Computed values

At the LAK on r²SCAN geometries level, a Ga atom (bonded to 5 O at 1.84 to 1.99 Å) in amorphous In-Ga-Zn-O (In:Ga:Zn = 5:1:3) (quenched sample no. 5, free of defects) (remark: such values missed their lab check; a learned potential made the glass; the sign means little, as η is near 1) shows a ⁷¹Ga QCC (C_Q) of -10.6 MHz.
According to r²SCAN, a Ga atom (bonded to 4 O and 1 H; to 4 O without the defect; 1.75 Å from the defect) at an O vacancy holding one H (charge -1; as H on metal; the missing O was bonded to 2 Ga and 2 Zn; nearest metals Ga at 1.8 Å, Zn at 2.1 Å, Zn at 2.1 Å, Ga at 2.4 Å and Ga at 3.3 Å) in a-Ga-Zn-O (cation ratio Ga:Zn = 2:1) (remark: such values missed their lab check; a learned potential made the glass; metals trap two of the electrons; includes a lasting rearrangement of the glass) has a ⁷¹Ga QCC (C_Q) of 6.6 MHz and an asymmetry parameter η of the electric field gradient tensor of 0.77.
At the r²SCAN level, a Ga atom (bonded to 4 O; 2.74 Å from the defect) at interstitial H (charge -1; as H on metal; nearest metals Ga at 1.7 Å, Ga at 1.8 Å, Ga at 2.7 Å, Ga at 2.9 Å and Zn at 3.2 Å) in amorphous In-Ga-Zn-O (In:Ga:Zn = 1:4:1) (remark: such values missed their lab check; a learned potential made the glass; usually not the lowest form at this charge) shows a ⁷¹Ga QCC (C_Q) of 19.5 MHz and an asymmetry parameter η of the electric field gradient tensor of 0.25.
According to HSE06 on r²SCAN geometries, a Ga atom (bonded to 4 O; 2.15 Å from the defect) at an O vacancy (charge 0; the missing O was bonded to 3 Ga; nearest metals Ga at 1.5 Å, Ga at 1.6 Å, Ga at 2.1 Å, Ga at 3.6 Å and Ga at 3.7 Å) in a-Ga-Zn-O (cation ratio Ga:Zn = 5:1) (remark: such values missed their lab check; a learned potential made the glass) has a ⁷¹Ga QCC (C_Q) of 40.3 MHz.
According to r²SCAN with semicore states, a Ga atom (bonded to 4 O at 1.84 to 1.89 Å) (the 3rd highest in coupling of 3 such) in a-In-Ga-O (cation ratio In:Ga = 1:5) (quenched sample no. 3, free of defects) (remark: such values missed their lab check; a learned potential made the glass; the sign means little, as η is near 1) has a ⁷¹Ga QCC (C_Q) of -17.9 MHz.
At the LAK on r²SCAN geometries level, a Ga atom (bonded to 4 O; 3.09 Å from the defect) at interstitial H (charge +1; as a hydroxyl; nearest metals Ga at 2.4 Å, In at 2.6 Å, Ga at 3.1 Å, Ga at 3.2 Å and In at 3.2 Å) in a-In-Ga-O (cation ratio In:Ga = 1:2) (remark: such values missed their lab check; a learned potential made the glass; includes a lasting rearrangement of the glass) shows a ⁷¹Ga QCC (C_Q) of -24.9 MHz.
According to LAK on r²SCAN geometries, a Ga atom (bonded to 5 O; 2.94 Å from the defect) at an O vacancy holding one H (charge +1; as H on metal; the missing O was bonded to 3 Ga; nearest metals Ga at 1.9 Å, Ga at 2.2 Å, Ga at 2.6 Å, Ga at 2.7 Å and Ga at 2.9 Å) in Ga$_{2}$O$_{3}$ in the amorphous phase (remark: such values missed their lab check; a learned potential made the glass) has a ⁷¹Ga QCC (C_Q) of 17.1 MHz.
According to LAK on r²SCAN geometries, a Ga atom (bonded to 4 O at 1.84 to 1.92 Å) in a-In-Ga-O (cation ratio In:Ga = 1:1) (quenched sample no. 7, free of defects) (remark: such values missed their lab check; a learned potential made the glass) has a ⁷¹Ga QCC (C_Q) of -20.4 MHz.
At the HSE06 on r²SCAN geometries level, a Ga atom (bonded to 5 O; 2.95 Å from the defect) at interstitial H (charge -1; as H on metal; nearest metals In at 2.0 Å, In at 2.0 Å, Ga at 3.0 Å, Ga at 3.2 Å and In at 3.5 Å) in amorphous In-Ga oxide (In:Ga = 2:1) (remark: such values missed their lab check; a learned potential made the glass; usually not the lowest form at this charge; includes a lasting rearrangement of the glass) shows a ⁷¹Ga QCC (C_Q) of -29.5 MHz.
At the r²SCAN level, a Ga atom (bonded to 4 O; 1.68 Å from the defect) at an O vacancy (charge +2; the missing O was bonded to 2 Ga and 1 Zn; nearest metals Ga at 1.7 Å, Ga at 2.3 Å, Zn at 2.5 Å, Ga at 3.4 Å and Zn at 3.7 Å) in amorphous In-Ga-Zn-O (In:Ga:Zn = 2:3:1) (remark: such values missed their lab check; a learned potential made the glass; includes a lasting rearrangement of the glass) shows a ⁷¹Ga QCC (C_Q) of 14.5 MHz and an asymmetry parameter η of the electric field gradient tensor of 0.74.
According to LAK on r²SCAN geometries, a Ga atom (neighbours O at 1.86, 1.96, 1.97 and 2.31 Å; H at 1.55 Å; nearest metal Zn at 2.84 Å; 1.55 Å from the defect) at an O vacancy holding two H (charge 0; as two H on metals; the missing O was bonded to 1 In and 2 Ga; nearest metals Ga at 2.0 Å, Ga at 2.2 Å, In at 2.7 Å, In at 3.4 Å and In at 3.6 Å) in amorphous In-Ga-Zn-O (In:Ga:Zn = 3:1:1) (remark: such values missed their lab check; a learned potential made the glass) has a ⁷¹Ga QCC (C_Q) of -35.4 MHz and an asymmetry parameter η of the electric field gradient tensor of 0.35.
According to HSE06 on r²SCAN geometries, a Ga atom (bonded to 4 O; 3.55 Å from the defect) at interstitial H (charge -1; as a hydroxyl; nearest metals Ga at 2.4 Å, Zn at 2.6 Å, In at 3.0 Å, Ga at 3.1 Å and Ga at 3.5 Å) in amorphous In-Ga-Zn oxide (In:Ga:Zn = 1:2:1) (remark: such values missed their lab check; a learned potential made the glass; it may ionize in a larger cell; metals trap two of the electrons, and in HSE06 such forms are almost never as stable as charge +1; the sign means little, as η is near 1) has a ⁷¹Ga QCC (C_Q) of 12.2 MHz.
According to r²SCAN, a Ga atom (bonded to 4 O; 3.86 Å from the defect) at an O vacancy (charge +2; the missing O was bonded to 1 In and 2 Zn; nearest metals Zn at 2.0 Å, In at 2.2 Å, Zn at 2.4 Å, Ga at 2.7 Å and Ga at 2.7 Å) in InGaZnO$_{4}$ in the amorphous phase (remark: such values missed their lab check; a learned potential made the glass) has a ⁷¹Ga QCC (C_Q) of 10.5 MHz and an asymmetry parameter η of the electric field gradient tensor of 0.79.
According to r²SCAN, a Ga atom (with a share of the trapped electrons; neighbours O at 1.91, 1.91 and 1.93 Å; nearest metal Zn at 2.56 Å; 1.54 Å from the defect) at an O vacancy (charge 0; the missing O was bonded to 1 Ga and 2 Zn; nearest metals Ga at 1.5 Å, Zn at 1.7 Å, Zn at 2.2 Å, Zn at 3.1 Å and Zn at 3.2 Å) in amorphous In-Ga-Zn-O (In:Ga:Zn = 1:1:4) (remark: such values missed their lab check; a learned potential made the glass) has a ⁷¹Ga QCC (C_Q) of -17.7 MHz and an asymmetry parameter η of the electric field gradient tensor of 0.47.
According to LAK on r²SCAN geometries, a Ga atom (bonded to 6 O at 1.91 to 2.16 Å) in amorphous In-Ga-Zn-O (In:Ga:Zn = 3:2:1) (quenched sample no. 5, free of defects) (remark: such values missed their lab check; a learned potential made the glass) has a ⁷¹Ga QCC (C_Q) of 16.2 MHz.
According to r²SCAN, a Ga atom (bonded to 5 O; 3.39 Å from the defect) at an O vacancy holding one H (charge -1; as H on metal; the missing O was bonded to 2 In and 2 Zn; nearest metals Zn at 1.8 Å, In at 1.9 Å, In at 1.9 Å, Zn at 2.5 Å and Zn at 3.1 Å) in amorphous In-Ga-Zn-O (In:Ga:Zn = 5:1:6) (remark: such values missed their lab check; a learned potential made the glass; the structure isn't a minimum in HSE06; metals trap two of the electrons, and in HSE06 such forms are almost never as stable as charge +1) has a ⁷¹Ga QCC (C_Q) of -26.3 MHz and an asymmetry parameter η of the electric field gradient tensor of 0.36.
According to LAK on r²SCAN geometries, a Ga atom (with a share of the trapped electrons; neighbours O at 1.87, 1.91 and 1.93 Å; nearest metal Ga at 2.49 Å; 2.54 Å from the defect) at interstitial H (charge -1; as a hydroxyl; nearest metals Ga at 2.5 Å, Zn at 2.6 Å, Zn at 2.8 Å, Zn at 2.8 Å and Ga at 3.1 Å) in amorphous Ga-Zn oxide (Ga:Zn = 1:1) (remark: such values missed their lab check; a learned potential made the glass; metals trap two of the electrons; includes a lasting rearrangement of the glass) has a ⁷¹Ga QCC (C_Q) of -20.9 MHz and an asymmetry parameter η of the electric field gradient tensor of 0.56.
At the HSE06 on r²SCAN geometries level, a Ga atom (bonded to 4 O; 3.16 Å from the defect) at interstitial H (charge -1; as H on metal; nearest metals Zn at 1.6 Å, Zn at 1.7 Å, Zn at 2.9 Å, Zn at 3.1 Å and Ga at 3.2 Å) in a-Ga-Zn-O (cation ratio Ga:Zn = 1:2) (remark: such values missed their lab check; a learned potential made the glass; usually not the lowest form at this charge) shows a ⁷¹Ga QCC (C_Q) of 18.2 MHz.
According to r²SCAN with semicore states, a Ga atom (bonded to 4 O at 1.82 to 1.92 Å) in a-Ga-Zn-O (cation ratio Ga:Zn = 1:5) (quenched sample no. 7, free of defects) (remark: such values missed their lab check; a learned potential made the glass) has a ⁷¹Ga QCC (C_Q) of 31.2 MHz.